Simulation summary

When the carbon–gold complex (C_{i}–Au_{Si}) in diamond cubic Si (Fd-3m, No. 227) (charge -2, spin 1/2, about Cs symmetry, nucleus: Si with 4 Si at 2.33 to 2.37 Å, 3.29 Å from the atom with the most spin, mean of 2 alike) is calculated with DD-PBE0 on HSE06 geometries (remark: another electronic state than HSE06's), the net spin on the atom (in its Voronoi cell) is 0.026 electrons. When an O vacancy with added N near the interface of amorphous Al2O3 on amorphous InGaZnO4 (2.5 Å into the amorphous InGaZnO4 from interface 2) is calculated with TASK (remark: one site in one model; a metastable level in HSE06; the glass itself may hold the carrier; includes a wider rearrangement of the stack; the same calculation in HSE06 missed its lab check), the transition level above valence band of amorphous InGaZnO4 (0/-1) is 0.61 eV. When tBuNH2 adsorbed on bare Ru(0001) (non-dissociative adsorption, θ = 0.99 nm⁻²) is calculated with vdW-DF2 (remark: the same calculation in r2SCAN+rVV10 missed its lab check), the adsorption energy (negative if bound) is -1.05 eV. When H transfer to the surface (Si2H6* → SiH3SiH2* + H*) on the Si-terminated (112) slab of tetragonal MoSi2 with a preadsorbed Mo layer of 19.4 atoms nm⁻² (lateral cell area: 1.24 nm²) is calculated with optB88-vdW//rev-vdW-DF2 (remark: not checked against measurements; the surface itself rearranges; the layer rearranges into a lower form than its reference; an adsorbed state may be short-lived; it may split as it lands; a pose with a barely broken bond is lower), the reaction energy (each species adsorbed separately) is -0.87 eV. We ran HSE06 + Boltzmann transport with a constant relaxation time on KBi2 (Fd-3m, No. 227) (r2SCAN-relaxed structure) (remark: the same calculation in r2SCAN missed its lab check on Hall coefficients for a constant mean free path; without dispersion, so weakly bound layers or chains may lie too far apart) and found that its ordinary weak-field Hall coefficient at 295 K (negative if electron-like) is -0.726 ×10⁻¹⁰ m³/C. We ran r2SCAN+rVV10//rev-vdW-DF2 on the reaction MoCl5* + Si* → MoCl4* + SiCl* on Si-terminated Mo5Si3(110) (remark: this method puts whole depositions too far uphill; a bond is so stretched that an adsorbate may be little more than its pieces) and found that its reaction energy (each species adsorbed separately) is -1.02 eV. When the gas-phase dissociative ionization e⁻ + InH3(py) → InH3 + pyridine⁺ + 2 e⁻ (py: pyridine) is calculated with CCSD(T)//ωB97X-D3(BJ) (remark: not checked against measurements), the thermochemical threshold energy at 0 K is 10.05 eV. We ran HSE06 ΔSCF on r2SCAN geometries on an O atom (of a hydroxyl; neighbours In at 2.18 Å (which has 6 O), In at 2.19 Å (6 O), In at 2.27 Å (5 O); H at 0.984 Å; 0.98 Å from the defect) at interstitial H (charge +1; as a hydroxyl; nearest metals In at 2.3 Å, In at 2.5 Å, In at 2.6 Å, Ga at 2.6 Å and In at 3.2 Å) in In-Ga-Zn oxide (amorphous, 5:1:3 metal atomic ratio) (remark: a learned potential made the glass; without the cell's charged background, about 0.2 eV higher per unit of positive charge) and found that its core-level O 1s binding-energy shift (relative to its element's mean in the defect-free film) is 2.08 eV. When a Ga atom (bonded to 4 O; 3.74 Å from the defect) at interstitial H (charge -1; as a hydroxyl; nearest metals In at 2.5 Å, Zn at 2.5 Å, In at 2.9 Å, Zn at 3.0 Å and In at 3.2 Å) in In-Ga-Zn oxide (amorphous, 2:2:1 metal atomic ratio) is calculated with r2SCAN (remark: not checked against measurements; a learned potential made the glass; metals trap two of the electrons, and in HSE06 such forms are almost never as stable as charge +1; includes a lasting rearrangement of the glass; without the cell's charged background, about 0.2 eV higher per unit of positive charge; with the core hole its sign may differ), the initial-state Ga 1s binding-energy shift (relative to its element's mean in the defect-free film) is -0.21 eV and the initial-state Ga 1s binding-energy shift (relative to the same atom without the defect) is -0.29 eV. When an ordered monolayer of the phosphonic acid C4H11O3P (R-PO(OH)2 → RPO3H* + ½ H2, R = butyl) on bare Co(0001) (3.81 molecules per nm², 1 per cell) is calculated with optB88-vdW on rev-vdW-DF2 geometries (remark: not checked against measurements; noisy by about 0.05 eV), the work function of the uncoated surface is 5.23 eV. When a C atom (bonded to 3 H and C) of intact adsorbed BuNH2 on Mo(110), with half a layer of O in threefold hollows (2×1) (coverage 0.89 per nm²) is calculated with r2SCAN on r2SCAN+rVV10 geometries, the Bader charge of C (ground state) is 0.00 e. When interstitial hydrogen near the interfaces of SiO2 with the two polar faces of GaN (interface 2: SiO2 on N-face GaN(000-1), distance into amorphous SiO2: 0.1 Å, coordination at charge +1: 1 N, at charge -1: 1 Si) is calculated with r2SCAN (remark: one site in one model; one charge is only metastable; the H stays a proton, with its electrons on the stack's own atoms; the same calculation in HSE06 missed its lab check), the transition level above valence band of GaN (+1/0) is 3.34 eV. We ran r2SCAN+rVV10//rev-vdW-DF2 on the reaction TiF4* + SiI3* → TiF3* + SiFI3* on Si-terminated C49-TiSi2(021) (axes a < c < b) (remark: this method puts whole depositions too far uphill; the surface itself rearranges; an adsorbate has partly split) and found that its reaction energy (each species adsorbed separately) is -0.35 eV. We ran transition-state theory with Eckart tunneling on PW6B95-D3(BJ)//ωB97X-D3(BJ) on the gas-phase reaction MoOF4 + SiCl(OSiH3)3 → MoOClF3 + SiF(OSiH3)3 (second reactant: a molecular model of a chloride; surface modeled: silica) (remark: not checked against measurements) and found that its log10 of the rate constant in cm³ molecule⁻¹ s⁻¹ (100 °C, high-pressure limit) is -24.3, its log10 of the rate constant in cm³ molecule⁻¹ s⁻¹ (200 °C, high-pressure limit) is -22.6, its log10 of the rate constant in cm³ molecule⁻¹ s⁻¹ (300 °C, high-pressure limit) is -21.5 and its log10 of the rate constant in cm³ molecule⁻¹ s⁻¹ (400 °C, high-pressure limit) is -20.6. When Nb on Sn's site next to a vacancy of Sn in rutile SnO2 (P42/mnm) (charge -3, atom: O with 1 Nb at 1.82 Å and 1 Sn at 2.00 Å, 1.8 Å from the defect) is calculated with PBEsol ΔSCF on r2SCAN geometries (remark: such values missed their lab check), the core-level O 1s binding-energy shift (relative to the perfect crystal) is -1.39 eV. When the gas-phase reaction SeCl2 + H2O → SeCl(OH) + HCl is calculated with PBE0-D3(BJ) (remark: not checked against measurements), the reaction enthalpy at 298 K is 38.8 kJ/mol and the reaction entropy at 298 K and 1 bar is 1 J/(mol K). We ran r2SCAN + T-matrix on beryllium on the carbon site (Be_{C}) in beta-SiC (relaxed off-site Be, interstitial–vacancy-like configuration, defect charge +4) (remark: not checked against measurements; the defect's scattering is probably a little low; a weak resonance can come from the cell's size) and found that its resonant phonon-scattering frequency is 6.1 THz. When an O atom (bonded to 1 In and 3 Zn at 1.92 to 2.28 Å) in In-Ga-Zn oxide (amorphous, 1:1:2 metal atomic ratio) (defect-free, melt-quenched sample 2) is calculated with r2SCAN with semicore states (remark: such values missed their lab check; a learned potential made the glass), the quadrupole coupling C_Q of ¹⁷O is -1.79 MHz. When magnesium on the indium site (Mg_{In}) in zinc-blende InAs (F-43m, No. 216) is calculated with r2SCAN+rVV10 with HSE06 band edges (remark: this method missed its lab check), the highest stable charge is 0.00 e and the lowest stable charge is -1 e. When the hydrogen–fluorine complex (H_{i}–F_{O}) in cubic Sc2O3 (Ia-3, No. 206) (most stable configuration of each charge state) is calculated with HSE06 (remark: the pair may not be bound; not checked against measurements), the change in formation energy at a hydrostatic volume change of -1.5% (charge +2, Fermi level at the valence band top) is 78 meV, the change in formation energy at a hydrostatic volume change of +1.5% (charge +2, Fermi level at the valence band top) is -79 meV, the change in formation energy at -2% biaxial strain in the (001) plane in the most favourable orientation (charge +2, Fermi level at the valence band top) is 179 meV, the change in formation energy at +2% biaxial strain in the (001) plane in the most favourable orientation (charge +2, Fermi level at the valence band top) is 22 meV, the change in formation energy at -1% strain under uniaxial stress along [110] in the most favourable orientation (charge +2, Fermi level at the valence band top) is 33 meV and the change in formation energy at +1% strain under uniaxial stress along [110] in the most favourable orientation (charge +2, Fermi level at the valence band top) is -9 meV. We ran r2SCAN on MgO (Fm-3m) (in shear on (001) along [110], other stresses relaxed) and found that its stiffness of the softest long-wavelength acoustic wave (at 21% shear strain) is 18.1 GPa. When Ge in place of one W atom 1.2 Å below the Si-terminated tetragonal WSi2(112) surface (Ge relaxes off the site) is calculated with r2SCAN+rVV10 on rescaled rev-vdW-DF2 geometries (remark: the same calculation in rev-vdW-DF2 missed its lab check on pure metals; a host atom moved far off its site; metastable, as the impurity lies lower away from the site), the substitution energy (Ge taken from solid Ge, W returned to solid W) is 2.98 eV and the segregation energy (from the like site 5.1 Å deep, negative if this site is favored) is -1.53 eV. When a Ga atom (neighbours O at 1.87, 1.88 and 1.91 Å; H at 1.52 Å; nearest metal Ga at 3.01 Å; 1.52 Å from the defect) at interstitial H (charge -1; as H on metal; nearest metals Ga at 1.5 Å, Zn at 2.2 Å, Zn at 2.3 Å, Zn at 2.9 Å and Zn at 3.4 Å) in amorphous ternary oxide containing gallium and zinc in a mole ratio of 1 to 2 is calculated with LAK on r2SCAN geometries (remark: such values missed their lab check; a learned potential made the glass; usually not the lowest form at this charge), the quadrupole coupling C_Q of ⁷¹Ga is -29.4 MHz and the field-gradient asymmetry η is 0.50. We ran HISS on phosphorus on the oxygen site (P_{O}) in low quartz (SiO2) (M_tot = 0 μ_B at q = +5, M_tot = 1 μ_B at q = +4) (remark: it has rearranged away from the named sites; an unsure charge correction; this method missed its lab check) and found that its transition level above valence band (+5/+4) is 1.92 eV and its transition level below conduction band (+5/+4) is 7.05 eV.